Computed values

LiAgCuPS4 (Aem2) by DFT-HSE06 => mixing enthalpy with respect to Aem2 Ag2CuPS4 and Aem2 Li2CuPS4 3.128 meV atom⁻¹
LiAg3Cu2P2S8 (C2) by DFT-PBEsol => mixing enthalpy with respect to Aem2 Ag2CuPS4 and Aem2 Li2CuPS4 -3.524 meV atom⁻¹